We ran SevenNet-l3i5 (machine-learned potential) on BaCaO20 in I4/mmm (remark: doubtful: it includes the strain energy of another functional's geometry) and found that its energy relative to the composition-weighted average of BaO₁₀ and CaO₁₀ in their P4/mmm forms is -13.47 meV/atom.